When the aqueous cleavage of the Si-O bond of Si(OSiH3)(OH)2-OSiH3 (a cluster model of SiO2) by water (helped by H2PO4⁻) (3 further explicit waters, etchant at 1 mol/L, an alternative to the lowest path found, associative path) is calculated with ωB97M-V/C-PCM//B3LYP-D4 (remark: this method missed its lab check), the Gibbs energy barrier at 25 °C (largest rise from the reactants or any minimum reached first) is 58.8 kJ/mol.
When the wet-etch step in which aqueous HF₂⁻ breaks the Ga-N bond of the GaN cluster model Ga(OH)₂(H₂O)-NHGa(OH)₂(H₂O) (with 3 more explicit water molecules and 1 mol dm⁻³ etchant, entering group attaches to the metal first, not the most favourable route found) is calculated with r2SCAN-D4/SMD//B3LYP-D4 (remark: this method missed its lab check; the metal has fewer neighbors than in many solids, so may react far more easily than its film; the metal may hold too few waters; ωB97M-V's barriers on metals are below measured ones; forms with a further bridge, which can be much lower, were left out), the Gibbs energy barrier at 25 °C (largest rise from the reactants or any minimum reached first) is 61.5 kJ/mol.
We ran r2SCAN-D4/SMD//B3LYP-D4 on the aqueous-phase oxidation of Ga(OH)₂(H₂O)-AsH₂ (a model cluster for GaAs) with H₂O₂ at the Ga-As bond (microsolvated by 2 additional H2O, c(etchant) = 1 mol/L, oxidation in multiple steps) (remark: this method missed its lab check; B3LYP-D4 and ωB97M-V disagree, so the saddle may be misplaced; the metal has fewer neighbors than in many solids, so may react far more easily than its film; the metal may hold too few waters; ωB97M-V's barriers on metals are below measured ones) and found that its Gibbs energy barrier at 25 °C (largest rise from the reactants or any minimum reached first) is 60.2 kJ/mol and its log10 of the Eyring rate per bond in s⁻¹ (25 °C, 1 mol/L of etchant) is 2.2.
We ran PBE0-D3(BJ)/SMD//B3LYP-D4 on the HF-promoted aqueous-phase hydrolysis of the Si-O linkage in the Si(OSiH₃)(OH)₂-OSiH₃ cluster representing SiO₂ (associative pathway, 3 additional explicit waters, etchant concentration 1 mol/L) (remark: this method missed its lab check) and found that its Gibbs energy barrier at 25 °C (largest rise from the reactants or any minimum reached first) is 88.7 kJ/mol and its log10 of the Eyring rate per bond in s⁻¹ (25 °C, 1 mol/L of etchant) is -2.8.
When Si–Cl bond cleavage in SiH₃-Cl by H2O in aqueous solution (neat H₂O, associative path, 3 added explicit H₂O) is calculated with PBE0-D3(BJ)/SMD//B3LYP-D4 (remark: this method missed its lab check), the Gibbs energy barrier at 25 °C (largest rise from the reactants or any minimum reached first) is 20.3 kJ/mol and the log10 of the Eyring rate per bond in s⁻¹ (25 °C, in pure water) is 9.2.
When the Ge(SiH₃)(OH)₂-SiH₃ + HO₂⁻ reaction in aqueous solution (Ge–Si bond oxidation, SiGe cluster model) (multi-step oxidation in 1 M etchant, no added explicit water molecules) is calculated with DLPNO-CCSD(T)/CBS//B3LYP-D4 plus ωB97M-V/SMD solvation (remark: this method missed its lab check; with so few waters the separated reactants lie too high, so the etchant seems too reactive; ωB97M-V's barriers for Ge and SiGe are far above those from measured etch rates), the Gibbs energy barrier at 25 °C (largest rise from the reactants or any minimum reached first) is 31.4 kJ/mol and the log10 of the Eyring rate per bond in s⁻¹ (25 °C, 1 mol/L of etchant) is 7.3.
When the aqueous oxidation of the Si-Si bond of SiH3-SiH3 (a cluster model of silicon) by HO2⁻ (+3 explicit H₂O, c(etchant) = 1 mol/L, stepwise oxidation, alternative to the most favorable path found) is calculated with PBE0-D3(BJ)/SMD//B3LYP-D4 (remark: this method missed its lab check), the Gibbs energy barrier at 25 °C (largest rise from the reactants or any minimum reached first) is 50.6 kJ/mol.
We ran LC-ωPBE-D3(BJ)/SMD//B3LYP-D4 on the oxidation of the Si-H bond in the SiGe cluster model Si(GeH₃)₂F-H by aqueous peracetic acid (microsolvated by 3 additional H2O, c(etchant) = 1 mol/L, oxidation in multiple steps) (remark: this method missed its lab check) and found that its Gibbs energy barrier at 25 °C (largest rise from the reactants or any minimum reached first) is 106.5 kJ/mol and its log10 of the Eyring rate per bond in s⁻¹ (25 °C, 1 mol/L of etchant) is -5.9.
We ran r2SCAN-D4/SMD//B3LYP-D4 on the aqueous cleavage of the Si-O bond of SiF3-OSi(OH)3 (a cluster model of SiO2) by OH⁻ (3 further explicit waters, etchant at 1 mol/L, associative path) (remark: this method missed its lab check) and found that its Gibbs energy barrier at 25 °C (largest rise from the reactants or any minimum reached first) is 58.2 kJ/mol and its log10 of the Eyring rate per bond in s⁻¹ (25 °C, 1 mol/L of etchant) is 2.6.
When aqueous-phase Si–N bond breaking by HCl in silicon nitride modeled by the SiF₃-NHSiH₃ cluster (3 additional explicit water molecules, 1 M preassociated etchant, alternative associative pathway, not the lowest path found) is calculated with r2SCAN-D4/SMD//B3LYP-D4 (remark: this method missed its lab check; ωB97M-V's Si-N barriers are far below those from measured etch rates), the Gibbs energy barrier at 25 °C (largest rise from the reactants or any minimum reached first) is 63.8 kJ/mol.
When the aqueous-phase reaction of HF₂⁻ with Si(SiH₃)₃-SiH₃ (Si cluster model) that breaks the Si-Si bond (microsolvated by 3 extra waters, 1 mol/L etchant, associative route, not the most favorable path found) is calculated with ωB97M-V/SMD//B3LYP-D4 (remark: this method missed its lab check), the Gibbs energy barrier at 25 °C (largest rise from the reactants or any minimum reached first) is 135.3 kJ/mol.
When the aqueous oxidation of the Si-Si bond of SiH2-SiH2 in the ring SiH2(SiH2)3 (a cluster model of amorphous silicon) by HO2⁻ (microsolvated by 3 additional H2O, c(etchant) = 1 mol/L, oxidation in multiple steps) is calculated with ωB97M-V/SMD//B3LYP-D4 (remark: this method missed its lab check), the Gibbs energy barrier at 25 °C (largest rise from the reactants or any minimum reached first, even off the path) is 40.1 kJ/mol, the log10 of the Eyring rate per bond in s⁻¹ (25 °C, 1 mol/L of etchant) is 5.8 and the log10 of the second-order Eyring rate constant per bond in L mol⁻¹ s⁻¹ (25 °C, dilute limit) is 8.2.